Computed values

* ordered Cd0.5Zn0.5Te in R3m, -3% biaxial strain in the (0001) plane: vdW-DF-cx+U volume 29.9 Å3/atom